Simulation summary

Calculations on subsurface C_i in NiSi$_{2}$(111) (Si termination) (2.0 C nm⁻², minimum-energy subsurface site no deeper than 2.58 Å) with RPBE on rescaled rev-vdW-DF2 geometries (remark: the same calculation in rev-vdW-DF2 missed its lab check on pure metals) yield an absorption energy (μ_C = E(CH$_{4}$) − 2 E(H$_{2}$), gas-phase references, exothermic negative) of 4.13 eV and a relative energy (on-surface carbon taken as zero) of 0.49 eV.
With rev-vdW-DF2, we obtain for the band of the O-H stretch of OH bonded to Hf (one mode per cell) at the reacting site before the step O-H* + HfCl4 → O-HfCl3* + HCl on ($\bar{1}$11) facet of monoclinic HfO$_{2}$ hydroxylated to 2.3 terminal and 2.3 bridging OH sites per nm² (cell covering 1.3 square nanometres) (remark: such values missed their lab check in r2SCAN+rVV10) a harmonic normal-mode frequency of 3684 cm⁻¹.